{"formula": "bare NiSi(010), in the setting Pnma, whose b is the shortest axis", "case": "surface Ni atom (bonded to 5 Si, and to I of the adsorbate; 0.3 Å above the adsorbate-free surface's top heavy atom) beside intact adsorbed HI, coverage 0.89 per nm²", "xc": "RPBE ΔSCF on r2SCAN+rVV10 geometries", "remark": "its lab check passed, but had no case like this; the thin slab distorts; the surface is metastable, as it has a lower form; its calibration, in a metal, may not carry over; at best metastable, as a reacted form is lower", "Ni 2p3/2 core-level binding energy (CLBE, Fermi-level reference, aligned to one measured peak) [eV]": 852.74}
{"formula": "α-cristobalite SiO2(101) slab with single (Q3) silanols at a coverage of 4.9 nm⁻²", "case": "Ni atom (in C3NiO3; bonded to 3 C, and to O of the surface) of the adsorbed product of the step Ni(CO)4 → Ni(CO)3* + CO, adsorption density 0.61 nm⁻²", "xc": "PBEsol ΔSCF on r2SCAN+rVV10 geometries", "remark": "its lab check passed, but had no case like this; its calibration, in a metal, may not carry over; the product may have lower forms; less sure for a transition metal in a compound", "Ni 2p3/2 core ionization energy (relative to the vacuum level of the surface with no adsorbate, calibrated using one experimental peak) [eV]": 860.12}